{"formula": "Na2GeS3", "sg": "P21/c", "xc": "r²SCAN+rVV10", "density [g cm⁻³]": 2.61, "formation energy ΔEcp relative to the most competing phases [meV/atom]": -10, "cohesive energy per atom [eV atom⁻¹]": 3.59, "expt.": "density = 2.51 g/cm³ (monoclinic)"}
{"formula": "GaRb3O3", "sg": "#12", "xc": "r2SCAN", "formation energy from the elements [eV atom⁻¹]": -1.72}
{"formula": "Ni8MnRh15O32", "sg": "P1", "xc": "HSE06", "remark": "the magnetic order is undecided", "total magnetic moment per atom [μB per atom]": 0.07}
{"formula": "Ba2Sr6Ni", "sg": "Fm-3m", "xc": "PBEsol", "formation energy from the elements [eV atom⁻¹]": -0.01}
{"formula": "AlPt7Sr2As3", "sg": "#119", "xc": "r2SCAN", "shear modulus [GPa]": 36, "E-modulus [GPa]": 100}
{"formula": "ZnSc3N", "sg": "#221", "case": "neutral nitrogen vacancy (V_N), in the nitrogen-rich limit", "xc": "r2SCAN", "defect formation energy [eV]": 4.99}
{"formula": "orthorhombic K3SbS4", "xc": "r²SCAN+rVV10", "shear modulus [GPa]": 5, "E-modulus [GPa]": 15}
{"formula": "LaB6", "sg": "#221", "xc": "r2SCAN", "density [g cm⁻³]": 4.72, "formation energy ΔEcp relative to the most competing phases [meV/atom]": -183, "cohesive energy per atom [eV atom⁻¹]": 6.50, "electronic DOS g(EF) [per eV per atom]": 0.11, "expt.": "density = 4.717 g/cm³ (nominal MB6, borothermal reduction, pycnometry), cohesive energy = 6.249 eV per atom (atomisation enthalpy at 298 K, laser-induced fluorescence)"}
{"formula": "Ru2Si3", "sg": "#60", "case": "interstitial iron (Fe_i)", "xc": "the study of a defect (r²SCAN, against HSE06's band edges)", "ΔHf of the defect at EF = E_VBM + Eg/2 in its most favorable growth limit [eV]": 1.56, "ΔEf of the interstitial (EF at mid-gap, μ of the pure element) [eV]": 1.43}
{"formula": "Ga2RhLa5", "sg": "#55", "case": "interstitial sulfur (S_i)", "xc": "r2SCAN", "S binding energy (one added atom) [eV]": 3.38, "volume occupied by a single inserted S atom [Å^3]": 18.5, "change in total magnetic moment of the cell on adding one S atom [Bohr magnetons]": 0.62}
{"formula": "ZrIn7Cu16O32", "sg": "#5", "xc": "r²SCAN+U", "remark": "the magnetic order is undecided", "total magnetic moment per atom [μB per atom]": 0.16}
{"formula": "Sn2InNa", "sg": "#19", "case": "start: r²SCAN", "xc": "GW (G0W0 from r²SCAN)", "computed band gap Eg [eV]": 0.49}
{"formula": "Li4Ta3NbO12", "sg": "R3", "case": "(10-11) surface", "xc": "r2SCAN", "γ_surf [J m-2]": 1.28}
{"formula": "CdAsP", "sg": "#33", "xc": "HSE06", "formation energy from the elements [eV atom⁻¹]": -0.14}
{"formula": "VMgO3", "sg": "#63", "xc": "r²SCAN+U", "energy to create one oxygen vacancy on a crystal facet [eV]": 5.33}
{"formula": "AgPt4Fe3", "sg": "#123", "xc": "r2SCAN", "density [g cm⁻³]": 15.13, "formation energy ΔEcp relative to the most competing phases [meV/atom]": 14, "cohesive energy per atom [eV atom⁻¹]": 5.22, "electronic DOS g(EF) [per eV per atom]": 0.61}
{"formula": "keatite SiO2", "xc": "r²SCAN (on a learned potential's structures, which DFT didn't relax again where its forces were small, with any size correction from that potential's own relaxations)", "lowest energy barrier for long-range migration of interstitial Cu [eV]": 0.244}
{"formula": "Ti2LiO4(001) slab", "sg": "#12", "xc": "r2SCAN", "workfunction [eV]": 2.57}
{"formula": "Ruddlesden-Popper Cr2Sr3O7", "xc": "r2SCAN", "V/N [Å³ per atom]": 12.1}
{"formula": "IrRuSb4C6O6F26", "sg": "#1", "xc": "r²SCAN+rVV10", "bulk modulus B [GPa]": 12}
{"formula": "AlNb2B6", "sg": "#191", "xc": "r²SCAN+rVV10", "density [g cm⁻³]": 5.70, "formation energy ΔEcp relative to the most competing phases [meV/atom]": 37, "cohesive energy per atom [eV atom⁻¹]": 6.65, "electronic DOS g(EF) [per eV per atom]": 0.27}
{"formula": "Ba2CaPt3O6", "sg": "Fmmm", "xc": "r2SCAN", "total magnetic moment per atom [μB per atom]": 0.00}
{"formula": "defect chalcopyrite CdGa2S4", "sg": "I-4", "xc": "r²SCAN+rVV10", "total magnetic moment per atom [μB per atom]": 0.00}
{"formula": "Y2Mo2O7", "sg": "Fd-3m", "xc": "r2SCAN", "bulk modulus B [GPa]": 200}
{"formula": "Ge2Se3(0001) slab", "sg": "#166", "xc": "r²SCAN+rVV10", "workfunction [eV]": 5.14}
{"formula": "CsHgBr2Cl", "sg": "P4/mmm", "xc": "r²SCAN+rVV10", "bulk modulus B [GPa]": 33}
{"formula": "Ta3O6N", "sg": "Cm", "case": "Zr on Ta's site", "xc": "the study of a defect (r²SCAN, against HSE06's band edges)", "ΔHf of the defect at EF = E_VBM + Eg/2 in its most favorable growth limit [eV]": 1.86}
{"formula": "Al3BN4", "sg": "#8", "xc": "HSE06", "total magnetic moment per atom [μB per atom]": 0.00}
{"formula": "inverse spinel In2MgO4", "sg": "#74", "xc": "DD-r²SCANH with spin-orbit coupling", "computed band gap Eg [eV]": 4.06}
{"formula": "wolframite-type TaScO4(110) slab", "xc": "r2SCAN", "γ_surf [J m-2]": 1.35}
{"formula": "CaSn2I6", "sg": "R-3m", "xc": "DD-RSH-CAM", "computed electronic band gap from the dielectric-dependent range-separated hybrid DD-RSH-CAM [eV]": 3.02}
{"formula": "TaSb3O7", "sg": "#20", "xc": "r2SCAN", "computed band gap Eg [eV]": 1.43}